α-cristobalite SiO2(101) with a single-silanol density of 4.9 nm⁻², band of the Hf-O stretch of OH bonded to Hf (one mode per cell) at the reacting site before the step Hf-O-H* + Hf(NMe2)4 → Hf-O-Hf(NMe2)3* + HNMe2 (earlier: HfCl4 binds at O-H and loses Cl as HCl, then H2O replaces the grafted group's Cl with OH, releasing HCl (three times)), 1.6 nm² per periodic cell by r²SCAN+rVV10 (remark: such values missed their lab check in r2SCAN+rVV10; less sure, as it couples to atoms that were held) -> ω_harm 702 cm-1, harmonic vibrational frequency upon H-to-D isotopic substitution 678 cm-1